Simulation summary

With DFT (r2SCAN), we obtain for Sr2ZnSiS5 [Pbca, No. 61] a density of 3.43 g/cm³ and an energy of cohesion of 4.32 eV/atom. Calculations on In2HfO5 [C2/c] with DFT (r2SCAN) yield a density of 7.77 g/cm³, a ΔE vs. competing phases of 87 meV/atom and an energy of cohesion of 5.67 eV/atom.